First-principles data

compound  theory  remark  result
Fm-3m PbF2(111) on R-3m RbLaS2(0001)  r2SCAN+rVV10 with HSE06 band edges  -  ΔEv (PbF2 relative to RbLaS2) -3.56 eV
VIr/AlAs(001)  r2SCAN  -  specific interface energy γi 1.07 J/m²
Nb(110) on YOF(0001) (rhombohedral oxyfluoride structure)  r2SCAN+rVV10  -  interfacial distance 2.32 angstrom
face-centered cubic Pd(111) on orthorhombic BaAg2(011)  r2SCAN+rVV10  -  W_sep 2.58 J/m²; minimum atom–atom distance between film and substrate 2.66 angstrom; ΔΦ (Pd relative to BaAg2) 2.92 eV
Mo(110)–LiF(110) (rock salt type) interface  r2SCAN+rVV10  -  interfacial distance 2.39 angstrom
P42/mnm RuO2(100) on Fd-3m La2Zr2O7(110)  r2SCAN+rVV10  -  minimum atom–atom distance between film and substrate 1.93 angstrom; interfacial dipole shift 1.53 eV
cubic YN(100) on cubic GaAs(100)  r2SCAN+rVV10  -  W_sep 1.18 J/m²; minimum atom–atom distance between film and substrate 1.95 angstrom; interfacial dipole shift -1.81 eV
SrHfO3/LaLu0.75Y0.25O3 on BaSn0.75Ge0.25O3(001)  a dielectric-dependent hybrid with spin–orbit coupling  this method failed a lab check: barrier for electrons  ΔEc (LaLu0.75Y0.25O3 relative to SrHfO3) 0.988 eV
Cu(001)–HfO2(001) (baddeleyite structure) interface  r2SCAN+rVV10 with HSE06 band edges  -  barrier height ΦBn 1.62 eV
hcp Er(0001) on tetragonal AgInSe2(101)  r2SCAN+rVV10  -  minimum atom–atom distance between film and substrate 2.71 angstrom; interfacial dipole shift -1.42 eV
Al0.6875Ga0.3125Sb/AlAs0.1875Sb0.8125 grown on GaSb(001)  HSE06 with spin–orbit coupling  -  ΔEc (AlAs0.1875Sb0.8125 relative to Al0.6875Ga0.3125Sb) -0.138 eV; ΔEv (Al0.6875Ga0.3125Sb relative to AlAs0.1875Sb0.8125) 0.243 eV; calculated energy gap of Al0.6875Ga0.3125Sb 1.335 eV; calculated energy gap of AlAs0.1875Sb0.8125 1.441 eV
orthorhombic Ir3Si4(100) on tetragonal AlInAs2(001) [zincblende (100)]  r2SCAN+rVV10  this method failed a lab check: work of separation  W_sep 1.70 J/m²